Calculated properties

A thin (101)-oriented layer of SrNi2As2 (strontium nickel arsenide) (thickness ≈ 8 Å, indices referred to the ordered cell, Ge substituted for the outermost As) was studied in DFT-PBEsol, where its density of states within about 0.2 eV of the Fermi level equals 0.441 states/eV per atom. Within DFT-r2SCAN, the (110) facet of Zr-Os compound ZrOs (#221) (13.9 Å thick film) is found to have a density of states within about 0.2 eV of the Fermi level of 0.539 states/eV per atom. Within DFT-PBEsol, the (100) surface of MnP-type PdSi (Pnma) (11.1 Å film) is found to have a density of states within about 0.2 eV of the Fermi level of 0.364 states/eV per atom. A thin (001)-oriented layer of TiSi2 (titanium silicide) (thickness ≈ 7 Å) was studied in DFT-r2SCAN, where its density of states within about 0.2 eV of the Fermi level equals 0.415 states/eV per atom. Within DFT-PBE, NbBiCl (niobium bismuth chloride) (#156) is found to have a density of states within about 0.2 eV of the Fermi level of 0.564 states/eV per atom and a mean Fermi velocity of 4.292 10⁵ m/s. Within DFT-r2SCAN, the (001) surface of PdNi5 (P2/m) (18.3 Å film) is found to have a density of states within about 0.2 eV of the Fermi level of 1.195 states/eV per atom, a spin polarisation near the Fermi level of -76.27 % and a largest spin moment on one atom of 0.857 μB. the (11-20) CuPt-ordered GaInSb2 surface (6.6 Å thick film) was studied in PBE+D3(BJ) (remark: doubtful), where its density of states within about 0.2 eV of the Fermi level equals 0.077 states/eV per atom. Within r2SCAN+rVV10, a two-dimensional structure of Ti2Te2P (#166) (2-layer slab) is found to have a density of states within about 0.2 eV of the Fermi level of 0.398 states/eV per atom.